r²SCAN+rVV10 run on Ge2SbAuTe5 (P3m1) finished: mean density of states in a window of roughly ±0.2 eV centred on E_F = 0.549 states/eV per atom